With harmonic transition-state theory on optB88-vdW//rev-vdW-DF2, we obtain for the reaction Al(Me-amd)(CH3)2* → Al(Me-amd)(CH3)* + CH3* on Al-terminated θ-CuAl2(001) (Me-amd: N,N'-dimethylacetamidinate) (remark: the same calculation in rev-vdW-DF2 missed its lab check on barriers; no saddle, as the path falls straight to the products) a log10 k_f(200 °C) in s⁻¹ of 7.1, a log10 k_f(300 °C) in s⁻¹ of 7.8, a log10 k_f(400 °C) in s⁻¹ of 8.4, a log₁₀(k_−1/s⁻¹), reverse step, per site with θ = 1 for each reacting adsorbate, T = 300 °C of 6.1 and a log10 of the reaction probability per gas-surface collision at 300 °C of 0.0.